Computed values

Sr2Ni2Cu [R-3m]
functional: r2SCAN+rVV10
area-normalized exfoliation energy: 42.5 meV/Å²
exfoliation energy: 124 meV/atom
E_exf (lower-energy stacking): 49.4 meV/Å²
density of states D(EF) of the free-standing layer: 0.39 per eV per atom
work function of the layer: 2.98 eV